Simulation summary

Cu$_9$Cd$_3$SnSb$_3$S$_{13}$ (R3, No. 146)
functional: HSE06 hybrid DFT
theoretical band gap: 2.0 eV

NaAlTe2 (Ibam)
functional: DD-RSH-CAM with spin-orbit coupling
theoretical band gap: 2.2 eV